Calculated properties

orthorhombic Ba2CoTaO6 in Immm by r2SCAN+U => electrons per atom (filled shells, Ba 5p) 5.9, band centre from the valence band top (filled shells, Ba 5p) -10.12 eV, electrons per atom (filled shells, Co 3d) 6.8, band centre from the valence band top (filled shells, Co 3d) -4.74 eV, electrons per atom (filled shells, Ta 5d) 2.5, band centre from the valence band top (filled shells, Ta 5d) -3.31 eV
tetragonal TiPdCuAu in I-4m2 by r2SCAN meta-GGA => electrons per atom (filled shells, Au 5d) 9.6, band centre from the Fermi level (filled shells, Au 5d) -5.47 eV
orthorhombic LaGa2Sn2 in Cmcm by r2SCAN meta-GGA => electrons per atom (filled shells, La 5d) 2.4, band centre from the Fermi level (filled shells, La 5d) -2.59 eV, electrons per atom (filled shells, La 4f) 0.2, band centre from the Fermi level (filled shells, La 4f) -1.38 eV, electrons per atom (filled shells, Ga 4s) 1.2, band centre from the Fermi level (filled shells, Ga 4s) -5.87 eV
tetragonal ordered BaRhSn0.5Si0.5 in P4mm by r2SCAN+rVV10 => electrons per atom (filled shells, Sn 5p) 3.2, band centre from the Fermi level (filled shells, Sn 5p) -2.60 eV, electrons per atom (filled shells, Si 3p) 3.0, band centre from the Fermi level (filled shells, Si 3p) -3.06 eV
monoclinic ordered Sn0.5Ge0.5S2 in C2/m by r2SCAN+rVV10 => electrons per atom (filled shells, Sn 5s) 1.2, band centre from the valence band top (filled shells, Sn 5s) -7.74 eV, electrons per atom (filled shells, Sn 5p) 2.0, electrons per atom (filled shells, Ge 4s) 1.2, band centre from the valence band top (filled shells, Ge 4s) -8.91 eV, electrons per atom (filled shells, Ge 4p) 2.2
Sc2TiAuN in P4/mmm by r2SCAN meta-GGA => electrons per atom (filled shells, Sc 3d) 1.8, band centre from the Fermi level (filled shells, Sc 3d) -2.18 eV, electrons per atom (filled shells, Ti 3d) 2.7, band centre from the Fermi level (filled shells, Ti 3d) -1.75 eV, electrons per atom (filled shells, Au 5d) 9.5, band centre from the Fermi level (filled shells, Au 5d) -4.74 eV
Pt2Zn in Pnma by r2SCAN meta-GGA => electrons per atom (filled shells, Pt 5d) 9.2, band centre from the Fermi level (filled shells, Pt 5d) -3.25 eV, electrons per atom (filled shells, Zn 3d) 10, band centre from the Fermi level (filled shells, Zn 3d) -7.23 eV
monoclinic YbNi2F8 in C2 by r2SCAN+U => electrons per atom (filled shells, Yb 5d) 0.9, band centre from the valence band top (filled shells, Yb 5d) -3.72 eV, electrons per atom (filled shells, Yb 4f) 13, band centre from the valence band top (filled shells, Yb 4f) -1.11 eV, electrons per atom (filled shells, Ni 3d) 8.0, band centre from the valence band top (filled shells, Ni 3d) -2.80 eV
Mg30ZnCoO32 in P4/mmm by r2SCAN+U => electrons per atom (filled shells, Zn 3d) 9.9, band centre from the valence band top (filled shells, Zn 3d) -4.99 eV, electrons per atom (filled shells, Co 3d) 7.2, band centre from the valence band top (filled shells, Co 3d) -2.58 eV, electrons per atom (filled shells, O 2p) 5.5, band centre from the valence band top (filled shells, O 2p) -2.85 eV
monoclinic Sr2ZnAl2 in C2/m by r2SCAN meta-GGA => electrons per atom (filled shells, Zn 3d) 10, band centre from the Fermi level (filled shells, Zn 3d) -7.24 eV, electrons per atom (filled shells, Al 3p) 3.1, band centre from the Fermi level (filled shells, Al 3p) -1.61 eV
tetragonal Ti3TaRh2 in P4/mmm by r2SCAN meta-GGA => electrons per atom (filled shells, Ti 3d) 2.8, band centre from the Fermi level (filled shells, Ti 3d) -2.23 eV, electrons per atom (filled shells, Ta 5d) 4.1, band centre from the Fermi level (filled shells, Ta 5d) -1.85 eV, electrons per atom (filled shells, Rh 4d) 8.3, band centre from the Fermi level (filled shells, Rh 4d) -3.53 eV
monoclinic SrPdF5 in C2/c by r2SCAN meta-GGA => electrons per atom (filled shells, Pd 4d) 7.9, band centre from the valence band top (filled shells, Pd 4d) -3.07 eV, electrons per atom (filled shells, F 2p) 5.6, band centre from the valence band top (filled shells, F 2p) -3.97 eV